First-principles data

Crystal; Symmetry; System; Theory; Remark; Result
quartz (O2Si); P3_221, no. 154; zirconium on the silicon site neighboring sulfur on the oxygen site, charge -1, spin 1/2, about C1 symmetry, nucleus: S with 1 Si at 2.02 Å and 1 Zr at 2.47 Å, part of the defect, 2.47 Å from the atom with the most spin; r2SCAN on HSE06 geometries; -; "quadrupole coupling eQVzz/h of ³³S -15.5 MHz; net spin on the atom (in its Voronoi cell) 0.058 electrons"
β-Ga2O3; -; oxygen vacancy neighboring sulfur on the oxygen site, charge +1, spin 1/2, on the O site with 3 Ga at a mean 1.91 Å and the O site with 3 Ga at a mean 1.91 Å, about C1 symmetry, nucleus: S with 3 Ga at 2.19 to 2.37 Å, part of the defect, 2.78 Å from the atom with the most spin; hybrid DFT (HSE06); this charge is never the stable one; "quadrupole coupling eQVzz/h of ³³S 6.27 MHz; field-gradient asymmetry η 0.53; net spin on the atom (in its Voronoi cell) 0.074 electrons; net s spin on the atom (in its PAW sphere) 0.012 electrons; net p spin on the atom (in its PAW sphere) 0.037 electrons; net d spin on the atom (in its PAW sphere) 0.003 electrons"